- tungsten atom replacing aluminum at the Σ3 [1-10](112) symmetric tilt grain boundary in RhAl of CsCl type, 1 solute atom per 0.87 nm²: PBEsol (remark: not checked against measurements) solute segregation energy to the energetically preferred site from a substitutional site in bulk RhAl (negative if bound) -0.91 eV